| formula | space group | system | measured | method | remark | result |
|---|---|---|---|---|---|---|
| orthorhombic divanadium hydride | No. 21 | - | - | LDA | - | formation energy -0.25 eV atom⁻¹ |
| rhombohedral Al2 As3 In5 P4 | No. 160 | - | - | r2SCAN | - | average electron effective mass 0.09 m0 |
| SnZnSe2 | P63mc | - | - | r2SCAN | doubtful: it includes the strain energy of another functional's geometry | formation energy -0.51 eV atom⁻¹ |
| chalcopyrite copper indium telluride | - | - | band gap 0.95 eV (chalcopyrite, 298 K) | revM06 | - | calculated energy band gap 2.51 eV |
| triclinic Ge1 Mg2 P1 Sb3 Si1 | No. 1 | - | - | PET-OMAD-S (machine-learned potential) | - | polycrystalline shear wave velocity 2.187 km/s; θD from the mean sound velocity 240.9 K |
| orthorhombic Ca1 Mg2 O4 Zn1 | No. 25 | - | - | PBEsol | - | mean electronic dielectric constant ε∞ 4.000; static refractive index n(0) averaged over directions 2.000 |
| trigonal As1 B3 N2 | No. 156 | - | - | GFN1-xTB (tight binding) | - | calculated lowest direct band-gap energy E_dir 0.803 eV |
| trigonal Hf1 Re3 S6 Te2 | No. 156 | - | - | HSE06+D3(BJ) | - | atomic volume 18.8 Å³/atom |
| rhombohedral Au1 Cl1 Cs2 | No. 166 | - | - | SevenNet-0 (machine-learned potential) | - | G_VRH 2.91 GPa; modulus of elasticity (Hill average) 8.00 GPa; elastic constant C11 13.05 GPa; elastic constant C12 7.87 GPa; elastic constant C13 9.92 GPa; elastic constant C33 13.91 GPa |
| hexagonal F1 Lu1 Se1 | No. 187 | - | - | r2SCAN | - | formation energy -3.05 eV atom⁻¹ |
| PtBiS | P213 | - | - | PET-OMAD-S (machine-learned potential) | - | atomic volume 20.7 Å³/atom |
| orthorhombic C1 Cr1 N2 Nb2 | No. 71 | biaxial ε∥ = +1.5%, (010) plane | - | PBEsol+DMFT | - | calculated energy band gap 0.00 eV |
| trigonal Pb1 Pt1 S6 Zr1 | No. 156 | - | - | rVV10 | - | atomic volume 22.3 Å³/atom |
| trigonal Ge1 Pb4 Sn1 | No. 156 | - | - | PBEsol | - | density 7.661 g/cm³; mean nearest-neighbor separation 2.833 Å; a-axis lattice constant 4.689 Å; c-axis length 23.23 Å; ⟨d⟩ from the Pb site to its 4 NNs 2.931 Å |
| monoclinic I4 K1 Pb1 Tl1 | No. 8 | - | - | PBEsol | - | atomic volume 41.6 Å³/atom |
| FeNi5 | Cmmm | on the lattice of PdNi5 | - | r2SCAN | - | mean nearest-neighbor separation 2.506 Å; ⟨d⟩ from the Fe site to its 12 NNs 2.520 Å |
| tetragonal Hf1 Nb1 Ru3 Ta1 | No. 99 | - | - | r2SCAN | - | calculated energy band gap 0.00 eV |
| Ta3Cu2 | I4/mmm | - | - | HSE06 | - | formation energy 0.04 eV atom⁻¹ |
| orthorhombic Ti3 W2 Zn1 | No. 65 | - | - | r2SCAN | - | electrical resistivity at 300 K 32.1 μΩ·cm |
| monoclinic P1 S1 Se1 Zr2 | No. 10 | - | - | LDA | - | DOS within ~0.4 eV of EF 0.334 states/eV per atom |
| orthorhombic As2 La1 Ni2 | No. 69 | - | - | r2SCAN | - | DOS within ~0.4 eV of EF 0.530 states/eV per atom |
| tetragonal Co1 P1 Ti4 | No. 97 | - | - | PBEsol+DMFT | - | calculated energy band gap 0.00 eV |
| tetragonal Se1 Si2 Te1 Zr2 | No. 99 | biaxial ε∥ = +2%, (110) plane | - | r2SCAN | - | min. optical phonon freq. at Γ (imag. as negative) 77.70 cm^-1 |
| triclinic Cd1 Mg1 Se2 Te1 Zn1 | No. 1 | - | - | r2SCAN | doubtful | harmonic mean of the directional hole effective masses 0.345 m0 |
| orthorhombic Ni1 W2 | No. 65 | fixed W2Mo cell | - | PBEsol | - | DOS within ~0.2 eV of EF 1.092 states/eV per atom |
| orthorhombic Fe2 Mn1 Si3 | No. 65 | fixed MnFe2Ge3 cell | - | HSE03 | - | net magnetic moment μ 1.39 Bohr magnetons per atom |
| monoclinic barium metaplumbate | No. 12 | - | - | r2SCAN | - | formation energy -1.82 eV atom⁻¹ |
| orthorhombic Pd1 Pt2 Sn1 | No. 47 | fixed Pt2PdAl cell | - | PBEsol | - | electron-phonon coupling strength λ 0.119; mean free path of electrons at 300 K 16.66 nm |
| rhombohedral Ba3 Ge1 O3 S2 | No. 160 | - | - | r2SCAN | - | harmonic mean of the directional hole effective masses 0.822 m0; highest Γ-point phonon frequency of the simulation cell 679.6 cm^-1 |
| rhombohedral Al3 Ga2 In2 N7 | No. 160 | - | - | PBEsol | - | formation energy -0.70 eV atom⁻¹ |
| CdZn5S4Se2 | P3m1 | +3.38% shear strain between [11-20] and [1-100] | - | PET-MAD-S 1.6 (machine-learned potential) | - | E_strain 2.083 meV/atom; shear stress τ 0.933 GPa |
| B8 magnesium telluride | - | biaxial ε∥ = +1.5%, (0001) plane | - | r2SCAN | without LO-TO splitting | highest Γ-point phonon frequency 305 cm^-1 |